Simulation summary

PBE predicts that the (010) SnSiO4 surface in Cmmm (12.9 Å film) has an electron affinity of 5.5 eV.